Computed values

Task: estimate the MACE-MPA-0 (machine-learned potential) result for CaFePN in P4/nmm.
Answer: bulk modulus 151 GPa

Q: What does MACE-MPA-0 (machine-learned potential) give for YHfIr2 in Immm (remark: doubtful)?
A: The bulk modulus is 166 GPa.

Q: What does PET-MAD-S 1.6 (machine-learned potential) give for Cu2GeHgSTe3 in #8?
A: The bulk modulus is 54 GPa.

Q: What does MACE-MPA-0 (machine-learned potential) give for Ag3Ni3Pd2 in #5?
A: The bulk modulus is 122 GPa.